ordered Sc0.6Ga0.4N (space group R-3m, #166), on the lattice of Sc3In2N5
functional: PBE
orientationally averaged effective hole mass (harmonic average): 0.581 m_e

α-PbO2-type tin dioxide (space group Pbcn, #60)
functional: GLLB-SC
remark: doubtful
orientationally averaged effective hole mass (harmonic average): 1.703 m_e

SrSnPCl (space group R3m)
functional: PBE
orientationally averaged effective hole mass (harmonic average): 0.924 m_e

BiAlO3 (space group R3m, #160)
functional: PBEsol
orientationally averaged effective hole mass (harmonic average): 1.388 m_e

lead metaniobate (PbNb2O6) (space group R3, #146)
functional: GLLB-SC
orientationally averaged effective hole mass (harmonic average): 2.679 m_e

tetragonal lanthanum vanadate, +3% biaxial strain in the (100) plane
functional: LDA
remark: doubtful
orientationally averaged effective hole mass (harmonic average): 1.446 m_e

magnesium orthogermanate (Mg2GeO4) (space group P-3m1, #164)
functional: optB86b-vdW
orientationally averaged effective hole mass (harmonic average): 5.715 m_e

Ga3Al3NAs5 (space group Pmm2, #25), +0.8% biaxial strain in the (001) plane
functional: optB88-vdW
orientationally averaged effective hole mass (harmonic average): 0.141 m_e